Computed values

With HSE06 ΔSCF on r2SCAN+rVV10 geometries, we obtain for a Cl atom (bonded to Hf; one of 4 alike) of intact adsorbed HfCl4 on α-cristobalite SiO2(101) with 4.9 OCH3 per nm² (coverage 0.61 per nm²) (remark: its lab check passed, but had no case like this) an EB(Cl 2p3/2) (adsorbate-free surface E_vac = 0, calibrated to one experimental line) of 203.01 eV.

Calculations on a Cl atom (bonded to Al, and to Hf of the surface; one of 2 alike) of intact adsorbed AlCl3 on (001) facet of monoclinic-phase HfO2, fluorinated to 7.6 bridging F per nm² (surface concentration Γ = 0.95 nm⁻²) with PBEsol ΔSCF on r2SCAN+rVV10 geometries (remark: its lab check passed, but had no case like this; one of several forms of this termination; the surface is metastable, as it has a lower form) yield an EB(Cl 2p3/2) (adsorbate-free surface E_vac = 0, calibrated to one experimental line) of 204.81 eV.

Calculations on a Cl atom (in Cl3Ti; bonded to Ti; one of 2 alike) of the adsorbed product of the step O-H* + TiCl4 → O-TiCl3* + HCl on hydroxylated rutile SnO2(110) with terminal OH groups at 4.7 per nm² and bridging OH groups at 4.7 per nm² (surface concentration Γ = 0.78 nm⁻²) with r2SCAN ΔSCF on r2SCAN+rVV10 geometries (remark: its lab check passed, but had no case like this; the product may have lower forms) yield an EB(Cl 2p3/2) (adsorbate-free surface E_vac = 0, calibrated to one experimental line) of 203.23 eV.

With HSE06 ΔSCF on r2SCAN+rVV10 geometries, we obtain for a Cl atom (bonded to Al of the surface) of reacted SiMe3Cl (split into C3H9Si (on F) and Cl (on Al)) on AlN(0001), with three F for every four top Al atoms (coverage 1.00 per nm²) (remark: its lab check passed, but had no case like this; the slab has an unscreened polarization field; the slab's own field lowers the top's lines by roughly 0.55 eV against the substrate's; other products may be lower) an EB(Cl 2p3/2) (adsorbate-free surface E_vac = 0, calibrated to one experimental line) of 204.71 eV.

Calculations on a Cl atom (bonded to Si, and to Ga of the surface; Cl-Si 2.48 Å, Cl-surface Ga 2.31 Å) of intact adsorbed Si2Cl6 on clean (10-10) surface of GaN (surface concentration Γ = 1.01 nm⁻²) with r2SCAN ΔSCF on r2SCAN+rVV10 geometries (remark: its lab check passed, but had no case like this; partly dissociated, with a bond stretched by over 18%; at best metastable, as a reacted form is lower) yield an EB(Cl 2p3/2) (adsorbate-free surface E_vac = 0, calibrated to one experimental line) of 204.03 eV.

Calculations on a Cl atom (bonded to Mo, and to Zr of the surface; Cl-Mo 2.70 Å, Cl-surface Zr 2.56 Å) of intact adsorbed MoOCl4 on bare (-111) surface of monoclinic ZrO2 (surface concentration Γ = 0.75 nm⁻²) with r2SCAN ΔSCF on r2SCAN+rVV10 geometries (remark: its lab check passed, but had no case like this; partly dissociated, with a bond stretched by over 18%) yield an EB(Cl 2p3/2) (adsorbate-free surface E_vac = 0, calibrated to one experimental line) of 203.23 eV.

Calculations on a Cl atom (in C2H6AlCl; bonded to Al, and to Si of the surface) of reacted AlMe2Cl (turned into C2H6AlClF (with F from the slab, on Si)) on F-capped Si(111) with F bonded 1:1 to the top-layer Si atoms (surface concentration Γ = 0.87 nm⁻²) with PBEsol ΔSCF on r2SCAN+rVV10 geometries (remark: its lab check passed, but had no case like this; an idealized termination; other products may be lower) yield an EB(Cl 2p3/2) (adsorbate-free surface E_vac = 0, calibrated to one experimental line) of 205.91 eV.

Calculations on a Cl atom (in Cl3Zr; bonded to Zr) of reacted ZrCl4 (split into Cl3F2Zr (with F2 from the slab, on O and Zn) and Cl (on Zn)) on fluorinated wurtzite ZnO(10-10), with 11.9 F per nm² (coverage 0.75 per nm²) with HSE06 ΔSCF on r2SCAN+rVV10 geometries (remark: its lab check passed, but had no case like this; the surface is metastable, as it has a lower form; other products may be lower) yield an EB(Cl 2p3/2) (adsorbate-free surface E_vac = 0, calibrated to one experimental line) of 205.30 eV.

Calculations on a Cl atom (bonded to 3 Ir of the surface) of reacted SOCl2 (split into ClOS (on Ir and O) and Cl (on Ir)) on Ir(111) with one fcc-bound O atom per four top-layer Ir atoms (2×2 periodicity) (surface concentration Γ = 0.98 nm⁻²) with r2SCAN ΔSCF on r2SCAN+rVV10 geometries (remark: other products may be lower) yield a Cl 2p3/2 binding energy (referenced to the Fermi level, calibrated to one measured line) of 198.38 eV.

Calculations on a Cl atom (in Cl3Zr; bonded to Zr; one of 3 alike) of the adsorbed product of the step O-H* + ZrCl4 → O-ZrCl3* + HCl on OH/H-terminated Ge(100)-(2×1) (one of each per dimer, all OH on the same side of the dimer row) (surface concentration Γ = 0.78 nm⁻²) with PBEsol ΔSCF on r2SCAN+rVV10 geometries (remark: its lab check passed, but had no case like this; the product may have lower forms) yield an EB(Cl 2p3/2) (adsorbate-free surface E_vac = 0, calibrated to one experimental line) of 202.89 eV.

Calculations on a Cl atom (in ClH2Si; bonded to Si) of reacted SiH2Cl2 (split into ClH2Si (on As) and Cl (on Ga)) on clean (110) surface of In0.5Ga0.5As (surface concentration Γ = 0.69 nm⁻²) with PBEsol ΔSCF on r2SCAN+rVV10 geometries (remark: its lab check passed, but had no case like this; the alloy is an ordered stand-in; other products may be lower) yield an EB(Cl 2p3/2) (adsorbate-free surface E_vac = 0, calibrated to one experimental line) of 204.75 eV.

Calculations on an added Cl atom (bonded to 1 Zr at 2.40 Å and 2 Hf at 2.52 to 2.83 Å; 0.6 Å into the orthorhombic Hf0.5Zr0.5O2 from the interface) at an O vacancy with added Cl (charge +1; 0.6 Å into the orthorhombic Hf0.5Zr0.5O2 from the interface) in a stack of orthorhombic Hf0.5Zr0.5O2(100) on amorphous SiO2 with HSE06 ΔSCF (remark: atoms' shifts narrowly missed their lab check; one small model of the interface; the alloy is an ordered stand-in) yield a core-level Cl 2p3/2 binding energy (from the valence band maximum of orthorhombic Hf0.5Zr0.5O2, calibrated to one measured line) of 196.68 eV.

With HSE06 ΔSCF on r2SCAN+rVV10 geometries, we obtain for a surface Cl atom (bonded to Si; 1.2 Å below the adsorbate-free surface's top heavy atom) beside intact adsorbed pyridine on Si0.5Ge0.5(100)-(2×1) slab whose dimer atoms each carry one Cl (surface concentration Γ = 0.82 nm⁻²) (remark: one random arrangement of the alloy; a bond of the surface opens) an EB(Cl 2p3/2) (adsorbate-free surface E_vac = 0, calibrated to one experimental line) of 203.51 eV.

Calculations on a Cl atom (bonded to 2 La of the surface; accepting 3 H bonds from O) of reacted SiMe3Cl (split into C3H9Si (on O) and Cl (on La)) on hydroxylated (0001) surface of hexagonal La2O3 with 10.0 OH groups per nm² (surface concentration Γ = 0.83 nm⁻²) with PBEsol ΔSCF on r2SCAN+rVV10 geometries (remark: its lab check passed, but had no case like this; one of several forms of this termination; the surface is metastable, as it has a lower form; other products may be lower; a little less sure, as it converged slowly) yield an EB(Cl 2p3/2) (adsorbate-free surface E_vac = 0, calibrated to one experimental line) of 201.51 eV.

Calculations on a Cl atom (bonded to Al) of intact adsorbed AlCl3 on bare W(110) surface (surface concentration Γ = 0.88 nm⁻²) with r2SCAN ΔSCF on r2SCAN+rVV10 geometries (remark: its lab check passed, but had no case like this; at best metastable, as a reacted form is lower; a charge-transfer final state, so the main line may lie higher) yield a Cl 2p3/2 binding energy (referenced to the Fermi level, calibrated to one measured line) of 198.54 eV.

With HSE06 ΔSCF, we obtain for an added Cl atom (bonded to 3 Al at 2.26 to 2.44 Å; 5.2 Å into the amorphous Al2O3 from the interface) at an O vacancy with added Cl (charge +1; 5.2 Å into the amorphous Al2O3 from the interface) in a stack of all-amorphous Al2O3-on-InGaZnO4 stack (remark: atoms' shifts narrowly missed their lab check; one small model of the interface) a core-level Cl 2p3/2 binding energy (on a scale that puts the mean O 1s line of the amorphous Al2O3 at 531 eV, calibrated to one measured line of each element) of 200.50 eV.

With PBEsol ΔSCF on r2SCAN+rVV10 geometries, we obtain for a Cl atom (bonded to O of the surface) of reacted Cl2 (split into Cl (on O) and Cl (on Ga)) on bare β-Ga2O3(010) (coverage 0.73 per nm²) (remark: its lab check passed, but had no case like this; the surface is metastable, as it has a lower form; other products may be lower; less sure, as electrons probably drifted into a level that the hole pulls down) an EB(Cl 2p3/2) (adsorbate-free surface E_vac = 0, calibrated to one experimental line) of 207.12 eV.

Calculations on a Cl atom (bonded to 3 Pt of the surface) of reacted Si2Cl6 (split into Cl3Si (on Pt), Cl2Si (on Pt) and Cl (on Pt)) on bare Pt(111) surface (surface concentration Γ = 0.94 nm⁻²) with r2SCAN ΔSCF on r2SCAN+rVV10 geometries (remark: its lab check passed, but had no case like this; other products may be lower) yield a Cl 2p3/2 binding energy (referenced to the Fermi level, calibrated to one measured line) of 198.31 eV.

With r2SCAN ΔSCF on r2SCAN+rVV10 geometries, we obtain for a Cl atom (bonded to Mo, and to Rh of the surface; one of 2 alike) of intact adsorbed MoOCl4 on bare Rh(111) surface (surface concentration Γ = 1.01 nm⁻²) (remark: its lab check passed, but had no case like this; at best metastable, as a reacted form is lower) a Cl 2p3/2 binding energy (referenced to the Fermi level, calibrated to one measured line) of 198.23 eV.

Calculations on a Cl atom (bonded to Si, and to Ti of the surface; one of 2 alike) of intact adsorbed SiHCl3 on pristine anatase TiO2(101) (surface concentration Γ = 0.86 nm⁻²) with r2SCAN ΔSCF on r2SCAN+rVV10 geometries (remark: its lab check passed, but had no case like this; at best metastable, as a reacted form is lower) yield an EB(Cl 2p3/2) (adsorbate-free surface E_vac = 0, calibrated to one experimental line) of 206.01 eV.

Calculations on a Cl atom (in Cl5H5HfN3Si2; bonded to Si; Cl-Si 2.35 Å) of the adsorbed product of the step Hf-N-H* + Si2Cl6 → Hf-N-Si(SiCl3)Cl2* + HCl (earlier: HfCl4 binds at N-H and loses Cl as HCl, then NH3 replaces the grafted group's Cl with NH2, releasing HCl (three times); SiCl3 = trichlorosilyl) on β-Si3N4(0001) with 6.0 NH2 and 6.0 NH per nm² (coverage 0.67 per nm²) with PBEsol ΔSCF on r2SCAN+rVV10 geometries (remark: its lab check passed, but had no case like this; the product may have lower forms) yield an EB(Cl 2p3/2) (adsorbate-free surface E_vac = 0, calibrated to one experimental line) of 201.34 eV.

Calculations on a Cl atom (bonded to Ti of the surface; one of 2 alike) of reacted GaCl3 (split into ClGa (on Ti) and 2 × Cl (on Ti)) on clean (100) surface of TiN (surface concentration Γ = 0.86 nm⁻²) with RPBE ΔSCF on r2SCAN+rVV10 geometries (remark: its lab check passed, but had no case like this; other products may be lower) yield a Cl 2p3/2 binding energy (referenced to the Fermi level, calibrated to one measured line) of 198.43 eV.

With PBEsol ΔSCF on r2SCAN+rVV10 geometries, we obtain for a Cl atom (in Cl2Ti; bonded to Ti, and to 2 Ta of the surface; one of 2 alike) of the adsorbed product of the step TiCl3* → TiCl2* + Cl* (earlier: TiCl4 dissociates at its bond to Cl) on bare Ta(110) surface (surface concentration Γ = 0.81 nm⁻²) (remark: its lab check passed, but had no case like this; may be in another magnetic state; the product may have lower forms) a Cl 2p3/2 binding energy (referenced to the Fermi level, calibrated to one measured line) of 199.71 eV.

Calculations on a Cl atom (bonded to Ta; Cl-Ta 2.37 Å) of intact adsorbed TaCl5 on bare Al(111) surface (surface concentration Γ = 0.91 nm⁻²) with r2SCAN ΔSCF on r2SCAN+rVV10 geometries (remark: its lab check passed, but had no case like this; a charge-transfer final state, so the main line may lie higher) yield a Cl 2p3/2 binding energy (referenced to the Fermi level, calibrated to one measured line) of 197.37 eV.